[r2SCAN+rVV10 with HSE06 band edges] Ag2InGaTe4 (space group I-4), Si on Ga's site: ε(+/0) − Ev = 1.12 eV, Ec − ε(+/0) = 0.01 eV
[r2SCAN+rVV10] monoclinic CsSnCl3 (space group P21/c), (010) surface, ending in half a plane of Cs over SnCl: surface energy γ = 0.23 J/m2